Calculated properties

Calculations on Pr2BiN [P4/nmm, No. 129] with PBEsol, quasi-harmonic to first order yield a DFT-PBEsol average linear TEC in the range 300–1000 K of 9.8 10⁻⁶/K, an average linear thermal expansion coefficient at 300 K (PBEsol) of 9.4 10⁻⁶/K and an average Grüneisen parameter at 300 K (PBEsol) of 1.22.
With PBEsol, quasi-harmonic to first order, we obtain for Zr2SnSb3 [P-4m2] a DFT-PBEsol average linear TEC in the range 300–1000 K of 11.4 10⁻⁶/K, an average linear thermal expansion coefficient at 300 K (PBEsol) of 10.9 10⁻⁶/K and an average Grüneisen parameter at 300 K (PBEsol) of 1.79.
With PBEsol, quasi-harmonic to first order, we obtain for thiospinel CuZr2S4 a DFT-PBEsol average linear TEC in the range 300–1000 K of 8.8 10⁻⁶/K, an average linear thermal expansion coefficient at 300 K (PBEsol) of 7.9 10⁻⁶/K, an average Grüneisen parameter at 300 K (PBEsol) of 1.22 and a PBEsol thermal pressure coefficient at 300 K of 2.36 MPa/K.
With PBEsol, quasi-harmonic to first order, we obtain for SrEuTi2O5 [P4/mmm, No. 123] a DFT-PBEsol average linear TEC in the range 300–1000 K of 13.1 10⁻⁶/K, an average linear thermal expansion coefficient at 300 K (PBEsol) of 11.5 10⁻⁶/K and an average Grüneisen parameter at 300 K (PBEsol) of 1.75.
Calculations on Mg2Ir5BeB2 [P4/mbm] with PBEsol, quasi-harmonic to first order yield a DFT-PBEsol average linear TEC in the range 300–1000 K of 8.8 10⁻⁶/K, an average linear thermal expansion coefficient at 300 K (PBEsol) of 7.8 10⁻⁶/K, an average Grüneisen parameter at 300 K (PBEsol) of 1.89 and a PBEsol thermal pressure coefficient at 300 K of 5.55 MPa/K.
Calculations on rocksalt lanthanum arsenide with PBEsol, quasi-harmonic to first order yield a DFT-PBEsol average linear TEC in the range 300–1000 K of 9.7 10⁻⁶/K, an average linear thermal expansion coefficient at 300 K (PBEsol) of 9.5 10⁻⁶/K, an average Grüneisen parameter at 300 K (PBEsol) of 1.42 and a PBEsol thermal pressure coefficient at 300 K of 2.01 MPa/K.
With PBEsol, quasi-harmonic to first order, we obtain for Yb3AuIn3Ge2 [P-62m, No. 189] a DFT-PBEsol average linear TEC in the range 300–1000 K of 17.6 10⁻⁶/K, an average linear thermal expansion coefficient at 300 K (PBEsol) of 17.1 10⁻⁶/K, an average Grüneisen parameter at 300 K (PBEsol) of 1.80 and a PBEsol thermal pressure coefficient at 300 K of 3.34 MPa/K.
Calculations on BaPt2Cd4 [P4_2/mnm, No. 136] with PBEsol, quasi-harmonic to first order yield a DFT-PBEsol average linear TEC in the range 300–1000 K of 14.4 10⁻⁶/K, an average linear thermal expansion coefficient at 300 K (PBEsol) of 14.0 10⁻⁶/K, an average Grüneisen parameter at 300 K (PBEsol) of 1.81 and a PBEsol thermal pressure coefficient at 300 K of 3.37 MPa/K.